DFT results

Task: estimate the B1WC result for Pb4ZnS5 (I4) (on the lattice of Pb4CdS5).
Answer: computed band gap 1.90 eV

Q: What does PBE0 give for Al₂ScLaO₆ (P3̄m1) (under uniaxial strain of +1% in the [112̄0] direction)?
A: The computed band gap is 5.84 eV.

Task: estimate the HSE result for Ta2CrOs (P4/mmm).
Answer: computed band gap 0.00 eV

Task: estimate the HSE result for BiInCdTe (R3m).
Answer: computed band gap 0.00 eV